At the LAK on r2SCAN geometries level, a Ga atom (neighbours O at 1.84, 1.86, 1.86 and 1.87 Å; nearest metal Zn at 3.00 Å; 4.69 Å from the defect) at an O vacancy (charge +1; the missing O was bonded to 1 Ga and 2 Zn; nearest metals Zn at 1.5 Å, Zn at 1.8 Å, Ga at 2.9 Å, Zn at 3.0 Å and Zn at 3.5 Å) in non-crystalline Ga-Zn oxide of metal composition Ga:Zn = 1:5 (remark: a learned potential made the glass; it may ionize in a larger cell; this form is never the stable one in HSE06) shows an integrated s spin density within the atom's PAW sphere of 0.009 electrons, an atomic p spin population (PAW sphere) of 0.009 electrons and a d contribution to the atomic spin moment inside the PAW sphere of 0.001 electrons.
According to ωB97M-V//ωB97X-D3(BJ), the gas-phase dissociative ionization e⁻ + SiF3(NEtMe) → SiF3 + NEtMe⁺ (rearranged) + 2 e⁻ (remark: not checked against measurements) has a minimum energy thermochemically required for the reaction at 0 K of 9.75 eV.